Simulation summary

Calculations on a (100)-oriented theta-Al2O3 surface (t_film = 5.8 Å) with DFT-HSE06 yield an E_vac − E_VBM of 8.3 eV. With DFT-PBEsol, we obtain for a (001)-oriented ScLuO3 surface in C2/m, no. 12 (t_film = 5.9 Å) an E_vac − E_VBM of 5.9 eV. Calculations on the (11-20) surface of SrLi4CTe in R3m (10.6 Å film) with r2SCAN+D3(BJ) (remark: doubtful: the cells may differ in a second way, such as a distortion that only some of them made, so their differences needn't come from the stated change) yield an E_vac − E_VBM of 2.6 eV. With PBE+D4, we obtain for a (11-20)-oriented CdZnTe2 surface in P3m1, no. 156 (t_film = 9.0 Å) an E_vac − E_VBM of 5.4 eV. With DFT (LDA), we obtain for a film with its surfaces parallel to the (001) planes of CsI (approximately 8 Å thick, with Tl on the outermost Cs sites) an E_vac − E_VBM of 6.0 eV. With revPBE+D3(BJ), we obtain for a (11-20)-oriented Ga2AsSb surface in P3m1, no. 156 (t_film = 4.2 Å) an E_vac − E_VBM of 5.1 eV. As measured, CdTe (F-43m) has an ionisation energy of 5.9 eV (sum of gap and electron affinity). Calculations on the (10-10) surface of cinnabar CdTe in P3121 (9.1 Å film) with PBE+D3(BJ) yield an E_vac − E_VBM of 5.0 eV. Calculations on an isolated sheet of Janus SnSSe (2 monolayers) with DFT (LDA) (remark: doubtful) yield an E_vac − E_VBM of 6.1 eV. Calculations on a (11-20)-oriented CdHgSTe surface in R3m, no. 160 (t_film = 6.7 Å) with HSE06+D3(BJ)-ATM yield an E_vac − E_VBM of 5.9 eV. Calculations on an isolated sheet of Ga2SeS in P-3m1, no. 164 (4 monolayers) with HSE06@PBE yield an E_vac − E_VBM of 6.0 eV. With DFT-PBE, we obtain for a (100)-oriented Ga2Al3P3As2 surface in Imm2, no. 44 (t_film = 5.9 Å) an E_vac − E_VBM of 5.4 eV. With PW91, we obtain for a (110)-oriented YSc4N5 surface in I4/mmm, no. 139 (t_film = 4.6 Å) an E_vac − E_VBM of 2.8 eV.